First-principles data

Crystal & Space group & System & Method & Remark & Result \\
\hline
Mg4SSeTe2 & C2/m & - & AM05 & doubtful & effective mass of electrons 0.24 m_e \\
TaNb2Cr2N5 & Imm2, No. 44 & - & GGA-PBEsol & - & electronic DOS in a window of about ±0.2 eV centered on the Fermi energy 0.491 states/eV per atom; electron spin polarization in an energy window around E_F 13.56 %; largest local magnetic moment (spin contribution) 2.191 μB \\
MgTa2S4 & Pnnm, No. 58 & - & PET-OMat-S (machine-learned potential) & without LO-TO splitting & highest optical phonon frequency at Γ 395 1/cm \\
AgGaS2 & R-3m & on the lattice of AgInS2 & GGA-PBEsol & - & electronic DOS in a window of about ±0.2 eV centered on the Fermi energy 0.180 states/eV per atom; Fermi-surface average of v_F 3.557 10⁵ m/s \\